DFT results

LiV₂S₄ in C2/m was studied in DFT (r2SCAN), where its frequency of the lowest-lying optic mode at the zone centre equals 152 cm^-1 and its ω_max(Γ) without LO-TO splitting equals 415 cm^-1.
Within r2SCAN+rVV10, Cu2S in P-3m1 is found to have a ΔEf of 0.06 eV atom⁻¹. When Cu2S (α) is measured, the formation enthalpy is -79.5 kJ/mol (298.15 K).